Calculated properties

When polar orthorhombic (Pca21) Hf0.5Zr0.5O2 with Pb on 9.38% of the cation sites and compensating vacancies on 4.69% of the O sites (stress-free, one quasi-random Zr15Hf14Pb3O61 cell) is calculated with r2SCAN+rVV10 (remark: not checked against measurements), the lattice parameter a is 5.300 angstrom, the lattice constant b is 5.033 angstrom and the lattice constant c is 5.127 angstrom.